| Crystal | Case | Method | Remark | ΔE_mix vs. isostructural 2D ScSb3Se4Te2 and 2D InSb3Se4Te2 [meV atom⁻¹] |
|---|---|---|---|---|
| ScInSb6Se8Te4 | atomically thin sheet | DFT-HSE06 | doubtful: it includes the strain energy of another functional's geometry | 2.157 |